Simulation summary

Task: estimate the HSE06-D3//r2SCAN+rVV10 result for TaCl5 precursor or reactant on a fluorinated α-Al2O3(0001) surface with 15.3 bridging fluorine atoms per nm² (molecular adsorption, coverage 0.73 nm⁻²) (remark: not checked against measurements).
Answer: electronic adsorption energy ΔE_ads, exothermic negative -0.58 eV